First-principles data

With DFT-r2SCAN, we obtain for the 4H-SiC(0001)/Hf5Si3 interface an interfacial energy of 1.75 J/m².
Calculations on 1L-WSSe (S side down) in contact with ZrC(100) with r²SCAN+rVV10 with HSE06 band edges (remark: this method failed a lab check: a barrier's change between two contacts, against spectra) yield an electron injection barrier of 0.193 eV and a hole injection barrier of 1.737 eV.
With DFT-r2SCAN, we obtain for a-ZrO2 with a largely disordered Zn3Ta overlayer, with 4.5 O/nm² at the interface (remark: a learned potential made the glass) a work function of the metal surface exposed by separating the interface of 4.958 eV.
With r²SCAN+rVV10 with HSE06 band edges, we obtain for a TaS2(0001) [P6_3/mmc]/CeO2(111) [Fm-3m] Schottky contact (remark: this method failed a lab check: a barrier's change between two metals on one substrate) an electron injection barrier of 2.25 eV and a hole injection barrier of 1.23 eV.
Calculations on the BaF2(111)/Pt(001) interface with r²SCAN+rVV10 yield a metal–substrate distance of 2.31 Å.
With DFT-r2SCAN, we obtain for TaS2 on SiGe(110) an interfacial energy of 0.75 J/m².
Calculations on Cmcm La3TaO7(001) on Pa-3 MgSe2(100) with r²SCAN+rVV10 yield a work of separation of 0.67 J/m², a shortest nearest-neighbor distance across the interface of 1.93 Å and a potential step due to the interface dipole of -0.38 eV.
Calculations on Tl(0001) on Li2O(111) (antifluorite structure) with r²SCAN+rVV10 yield a metal–substrate distance of 2.82 Å.
With r²SCAN+rVV10, we obtain for ZrN(100) [Fm-3m] deposited on SrMg2Sb2(10-11) [P-3m1] (remark: this method failed a lab check: work of separation) a work of separation of 0.79 J/m².
Calculations on a Ni2B(110) [I4/mcm]/TlSe(100) [I4/mcm] Schottky contact with r²SCAN+rVV10 with HSE06 band edges (remark: this method failed a lab check: a barrier's change between two metals on one substrate) yield an electron injection barrier of 0.13 eV and a hole injection barrier of 0.39 eV.
Calculations on the Cu2O(111)/Ag(111) interface with r²SCAN+rVV10 yield a metal–substrate distance of 1.94 Å.
With DFT-r2SCAN, we obtain for the Ge(100)/PdH interface an interfacial energy of -0.03 J/m².